Al3PBiSb in P3m1 / SCAN / C44: 28.91 GPa / polycrystalline Poisson's ratio ν (Hill average): 0.266 / longitudinal sound speed in the polycrystalline material: 4.777 km s⁻¹ / polycrystalline transverse sound velocity: 2.697 km s⁻¹ / Debye characteristic temperature from elastic data: 297.7 K
zinc blende SiGe in #216, +1.5% biaxial strain in the (001) plane / Tersoff (force field) / cell volume per atom: 21.6 A^3/atom
HfSnS4, sheet / PBEsol / CBM depth below vacuum: 6.26 eV
CoIr2 in #164, +1% biaxial strain in the (0001) plane / LDA / net spin moment: 0.45 μ_B/atom
GeSi3O8 in #5, -2% uniaxial strain along [001] / PBEsol / cell volume per atom: 14.5 A^3/atom
MnZn4S5 in #156, -0.8% biaxial strain in the (11-20) plane / MACE-MPA-0+D3(BJ) (machine-learned potential) / elastic strain energy: 0.884 meV atom⁻¹ / average in-plane stress (tensile positive): -0.893 GPa
MgGa2GeN4 in #82, +1.5% biaxial strain in the (001) plane / PBE / cell volume per atom: 12.3 A^3/atom
WFe in #65, -1% uniaxial strain along [001] / EAM (force field) / elastic strain energy: 1.156 meV atom⁻¹ / applied uniaxial stress (σ > 0 for tension): -2.668 GPa
Ge11C in #8 / PBE (remark: doubtful: it includes the strain energy of another functional's geometry) / formation energy from the elements: 0.24 eV per atom
MgSnSi2O7 in #5 / PBE / compression modulus: 148 GPa
Hf3Zr3CN5 in #8, +1% uniaxial strain along [100] / PBE / density of states within about 0.4 eV of the Fermi energy: 0.263 states/eV per atom / elastic strain energy: 1.363 meV atom⁻¹ / applied uniaxial stress (σ > 0 for tension): 3.618 GPa
SnSiGe2 in #122, -1% uniaxial strain along [001] / GFN1-xTB (tight binding) (remark: without LO-TO splitting) / ω_max(Γ): 357 1/cm